{"compound": "GaN (space group P63mc) doped with 2.7×10²¹ cm⁻³ Si (6.25% of the N sublattice)", "system": "periodic neutral impurities, r2SCAN lattice of the undoped host, spin-orbit coupling neglected", "method": "DFT-r2SCAN", "remark": "not checked against measurements; the valence band edge is ill-defined", "calculated mean energy of the third-lowest minority-spin impurity band in the gap (above the valence band edge) [eV]": 1.51, "calculated bottom of the third-lowest minority-spin impurity band in the gap (above the valence band edge) [eV]": 0.77, "calculated top of the third-lowest minority-spin impurity band in the gap (above the valence band edge) [eV]": 2.09, "filling of the third-lowest minority-spin impurity band in the gap [%]": 39, "share on Si of the third-lowest minority-spin impurity band in the gap [%]": 25, "share on Si's neighbors of the third-lowest minority-spin impurity band in the gap [%]": 34}